When a surface Co atom (bonded to H and 9 Co, and to S of the adsorbate; 0.1 Å above the adsorbate-free surface's top heavy atom) beside reacted PhSH (split into C6H5S (on Co) and H (on Co)) on bare Co(0001) (coverage 1.19 per nm²) is calculated with r2SCAN+rVV10 (remark: other products may be lower), the bond length Co-H is 1.74 Å, the shortest bond length Co-Co is 2.41 Å, the longest bond length Co-Co is 2.53 Å and the bond length Co-S (to the adsorbate) is 2.31 Å.